r2SCAN+rVV10 gives amorphous Si78B22 oxynitride with 43% N (remark: a learned potential made the glass) an electronic dielectric constant of 2.92 and a static dielectric constant of 5.60.
r2SCAN+rVV10 predicts that amorphous Ta84W16 oxide (remark: a learned potential made the glass) has an electronic dielectric constant of 4.09 and a static dielectric constant of 20.3.
r2SCAN+rVV10 gives In$_2$O$_3$–SnO$_2$–Ga$_2$O$_3$ glass (65.8 mol% In$_2$O$_3$, 29.1 mol% SnO$_2$, 5.1 mol% Ga$_2$O$_3$) (remark: a learned potential made the glass) an electronic dielectric constant of 4.45 and a static dielectric constant of 17.8.
r2SCAN+rVV10 predicts that (B$_2$O$_3$)$_{0.425}$(Al$_2$O$_3$)$_{0.242}$(SiO$_2$)$_{0.333}$ glass (remark: a learned potential made the glass) has an electronic dielectric constant of 2.29 and a static dielectric constant of 4.61.